Calculated properties

Calculations on the reaction RuCpEt(CO)2 → C9H9O2Ru* + H* (by C-H scission; RuCpEt(CO)2 = dicarbonyl(cyclopentadienyl)(ethyl)ruthenium) on clean Mo(110) (cell footprint 1.12 nm²) with r2SCAN+rVV10 (remark: not checked against measurements) yield a final-state energy with products adsorbed, relative to reactants at infinite separation of -5.01 eV. Calculations on the reaction C6H6 → C6H5* + H* (by C-H scission) on clean Ru(0001) (cell footprint 1.01 nm²) with r2SCAN+rVV10 (remark: not checked against measurements) yield a final-state energy with products adsorbed, relative to reactants at infinite separation of -2.45 eV.